{"compound": "ordered Mg2Si0.5Ge0.5O4", "space_group": "P3m1", "method": "DD-RSH-CAM", "computed E_gap [eV]": 8.3}
{"compound": "TaRh", "space_group": "P2_1/m", "method": "DFT (LDA)", "computed E_gap [eV]": 0.0, "experimental value": "TaRh (phase not stated): band gap 0 eV (a metal, no gap)"}
{"compound": "TaCu2Al", "space_group": "Fm-3m", "method": "optB88-vdW", "mean Fermi speed [10⁵ m/s]": 3.532}
{"compound": "LaTaO4 (lanthanum orthotantalate)", "space_group": "I4_1/a", "system": "under biaxial strain of +3.6% in the (001) plane", "method": "DFT-HSE06", "computed lowest direct bandgap [eV]": 6.329, "E_strained − E_unstrained [meV atom⁻¹]": 25.79, "direction-averaged in-plane stress σ_ip (positive for tension) [GPa]": 7.440}
{"compound": "InSbS4", "space_group": "P2/m", "method": "HSE06+D3", "computed E_gap [eV]": 1.3}
{"compound": "Mg3ZnSi2O8", "space_group": "R-3m", "method": "PET-OMAD-S (machine-learned potential)", "remark": "without LO-TO splitting", "ω_max(Γ) [cm^-1]": 801}
{"compound": "ordered Ge0.75Si0.25", "space_group": "R3m", "method": "GFN1-xTB (tight binding)", "mean atomic volume [Å³ per atom]": 24}
{"compound": "Ge3PO4F3", "space_group": "P1", "method": "DFT-PBEsol", "mass density [g/cc]": 3.358, "mean nearest-neighbour distance [Å]": 1.734}
{"compound": "PdAuPtSn2", "space_group": "P3m1", "system": "with the lattice vectors of PdAuNiSn2", "method": "DFT-HSE06", "remark": "without LO-TO splitting", "ω_max(Γ) [cm^-1]": 226}
{"compound": "Ta5NbN6", "space_group": "P-6", "method": "DFT-PBEsol", "C44 [GPa]": 200.7, "Poisson's ratio from the Hill-averaged bulk and shear moduli": 0.251, "longitudinal acoustic velocity (polycrystalline average) [km s⁻¹]": 6.608, "transverse wave speed c_T in a polycrystalline solid [km s⁻¹]": 3.812, "θ_D from the mean sound velocity [K]": 562.8}
{"compound": "SiO2 (silicon dioxide)", "space_group": "P2_1", "system": "at a pressure of 4 GPa", "method": "HISS", "computed E_gap [eV]": 8.8, "experimental value": "SiO2 (quartz, P3121) at ambient pressure: band gap 9.0 eV (approximate)"}
{"compound": "Nb3Mo2Co", "space_group": "P4/mmm", "method": "DFT-HSE06", "mean atomic volume [Å³ per atom]": 16}